Simulation summary

Formula	Symmetry	System	Theory	Remark	Result
CuAu2SbTe4	I-42m	-	Ziman's formula (on r²SCAN's electron-phonon coupling, with PBEsol's spin-orbit correction)	-	rise of the phonon-limited resistivity with temperature at 300 K in r2SCAN, with any correction for spin-orbit coupling 0.340 % per K
Y4Zr3O12	P-1	-	DFT (r2SCAN)	-	lattice thermal conductivity along a at 300 K by the Boltzmann equation in r2SCAN 6.36 W/(m K); lattice thermal conductivity along b at 300 K by the Boltzmann equation in r2SCAN 7.18 W/(m K); lattice thermal conductivity along c at 300 K by the Boltzmann equation in r2SCAN 5.38 W/(m K); free path beyond which half of the heat is carried at 300 K by the Boltzmann equation in r2SCAN 56.0 nm; mean lattice thermal conductivity with one isotope of each element at 300 K by the Boltzmann equation in r2SCAN 6.39 W/(m K); share of the heat-carrying phonons' scattering that is by four-phonon collisions at 300 K by the Boltzmann equation in r2SCAN 3.7 %
10H-ZnS	P6<sub>3</sub>mc	-	HSE06 with spin-orbit coupling where it matters, at 300 K	-	density-of-states mass of the holes in HSE06 1.40 mₑ
Ni<sub>4</sub>SrO<sub>8</sub>	R-3m	-	HSE06, on the structure from r²SCAN+U, of the electrons alone, at long wavelengths	-	birefringence 1.042; refractive index 2.414
SrNa<sub>2</sub>GeSe<sub>4</sub>	I-42m	-	r²SCAN+rVV10	-	net moment 0.00 μB/atom
Ca2ScNbO6	P21/c	-	r²SCANh	-	net moment 0.00 μB/atom
MgCdTe2	P-4m2	-	PBEsol, with the gap widened to HSE06's	-	electronic permittivity with the gap widened to HSE06's 5.8; static permittivity with the gap widened to HSE06's 8.4
chalcopyrite ZnSiAs2	I-42d	temperature: 300, carriers: electrons, doping: 19	DFT (r2SCAN)	-	mobility of electrons at 300 K by AMSET along the second-best axis 539 cm²/(V s); share of polar phonons in the pure crystal's scattering of electrons at 300 K 91 %; rate at which polar phonons scatter electrons in the pure crystal at 300 K 9.1 per ps; mobility with 10¹⁹ electrons per cm³ at 300 K by AMSET 197 cm²/(V s); conductivity with 10¹⁹ electrons per cm³ at 300 K by AMSET 315 S/cm; peak power factor with electrons at 300 K by AMSET along the best axis 44.4 μW/(cm K²)
TaCu<sub>2</sub>AgS<sub>4</sub>	P-42m	-	r²SCANh	-	static permittivity 5.3
ZrRu2Au	P4/mmm	-	DFT (r2SCAN)	-	spin polarisation of the current, negative for the minority spin 0.00 %; lowest plasma frequency of any direction 5.13 eV; highest plasma frequency of any direction 5.92 eV; resistivity times mean free path 8.3 10⁻¹⁶ Ω m²; resistivity times mean free path, along the best axis 7.5 10⁻¹⁶ Ω m²; resistivity times mean free path, along the worst axis 10.7 10⁻¹⁶ Ω m²
ordered Mg<sub>0.2</sub>Zn<sub>0.8</sub>Te	P3m1	-	HSE06, of the electrons alone, at long wavelengths	-	birefringence 0.004; refractive index 2.595
CoMnP	Pnma	(101)-oriented surface	DFT (r2SCAN)	-	work function 4.15 eV
TiTlSbO<sub>6</sub>	P312	(10-12)-oriented surface	r²SCAN+U+rVV10	-	surface energy 1.25 J/m2
Mn<sub>3</sub>CrP<sub>4</sub>O<sub>16</sub>	Pm	-	r²SCAN+U	-	volume 11.2 Å³/atom
Tl<sub>5</sub>As	C2/m	(100)-oriented surface	DFT (r2SCAN)	-	work function 3.66 eV
SiSe	Cmc21	-	r²SCAN+rVV10	-	lattice thermal conductivity along a at 300 K by the Boltzmann equation in r2SCAN 16.96 W/(m K); lattice thermal conductivity along b at 300 K by the Boltzmann equation in r2SCAN 1.25 W/(m K); lattice thermal conductivity along c at 300 K by the Boltzmann equation in r2SCAN 13.82 W/(m K); free path beyond which half of the heat is carried at 300 K by the Boltzmann equation in r2SCAN 26.4 nm; mean lattice thermal conductivity with one isotope of each element at 300 K by the Boltzmann equation in r2SCAN 11.06 W/(m K); share of the heat-carrying phonons' scattering that is by four-phonon collisions at 300 K by the Boltzmann equation in r2SCAN 16.0 %
RuPSe	P2<sub>1</sub>/c	(100)-oriented surface	DFT (r2SCAN)	-	work function 4.89 eV
AlRhSc<sub>2</sub>	P4/mmm	-	DFT (r2SCAN)	-	net moment 0.00 μB/atom
Ni<sub>6</sub>WV	Pmm2	-	DFT (r2SCAN)	-	root-mean-square Fermi velocity 2.61 10⁵ m/s; plasma frequency along a 3.01 eV; plasma frequency along b 4.07 eV; plasma frequency along c 2.39 eV
SnNi<sub>2</sub>Ti<sub>2</sub>	P4<sub>2</sub>/mnm	-	r²SCAN+rVV10	-	calculated band gap 0.00 eV
TiAlFeO<sub>5</sub>	Cmc2<sub>1</sub>	gap: HSE06, wavelength: 589, thickness: 500	an independent-particle absorption spectrum (r²SCAN+U, shifted to HSE06's gap)	-	calculated height of the onset of absorption above the band gap 0.21 eV; refractive index at 589 nm 2.13; birefringence at 589 nm 0.104
brannerite-type V<sub>2</sub>CoO<sub>6</sub>	-	gap: HSE06, wavelength: 285, period: 115, width: 34, height: 172	r²SCAN+U with the gap of HSE06, with independent particles	-	film's refractive index n at 285 nm 3.24; film's extinction coefficient k at 285 nm 0.97
SnCdSrSe<sub>4</sub>	Ama2	-	r²SCAN+rVV10	-	calculated least direct gap 2.17 eV
ZnTbKTe<sub>3</sub>	Cmcm	-	hybrid DFT (HSE06)	4f levels left out	calculated least direct gap 2.08 eV